Computed values

| Crystal | Case | Functional | Remark | Result |
|---|---|---|---|---|
| near-interface V_Si at SiO₂/4H-SiC(11̄00) | on the 4H-SiC side, 3.8 Å from interface 2, site with 4 C nearest neighbors | TASK | one site in one model; shallow levels aren't counted; the defect moves or rebonds away from this site | stable charge state at the VBM of 4H-SiC 2 e; stable charge q for a Fermi energy at the 4H-SiC conduction-band edge -3 e |
| wurtzite-type GaN with beryllium substituted on 25% and tin on 25% of the cation sites | zero stress, single Ga₂₄Be₁₂Sn₁₂N₄₈ SQS, lowest-energy unconstrained switching path found, 48 f.u. reversed | HSE06 on r²SCAN+rVV10 geometries | not checked against measurements | ferroelectric switching barrier 82.6 meV per formula unit |